{"formula": "Nb diffusion along the [11̄00] symmetric tilt boundary with a (112̄1) boundary plane in hcp Ru", "xc": "DFT (r2SCAN)", "remark": "this method missed its lab check", "segregation energy from the Ru lattice interior, most stable bulk site as reference (negative = stable segregation) [eV]": -0.36}